First-principles data

With r2SCAN, we obtain for CdGaSbS (Pmn2$_{1}$) a formation energy of -0.50 eV/atom.

With r2SCAN+rVV10, we obtain for the silver telluride Ag$_{3}$Te$_{2}$ (P$\bar{4}$2$_{1}$m) a formation energy of -0.04 eV/atom.

With r2SCAN, we obtain for ScTa5C5 (C2/m) a formation energy of -0.75 eV/atom.

With r2SCAN+rVV10, we obtain for Ca2ZnP2 (Cmc21) a formation energy of -1.16 eV/atom.

With r2SCAN+rVV10, we obtain for the Y-Ni-In compound YNiIn (P$\bar{6}$2m) a formation energy of -0.55 eV/atom.

Calculations on Zn2GaO2N (P63mc) with HSE06 yield a formation energy of -1.21 eV/atom.

With r2SCAN, we obtain for the cobalt titanium sulfide CoTi$_{2}$S$_{4}$ (C2/m) a formation energy of -1.34 eV/atom.

Calculations on La$_{5}$N$_{4}$Cl (C2/m) with vdW-DF3-opt2 yield a formation energy of -1.62 eV/atom.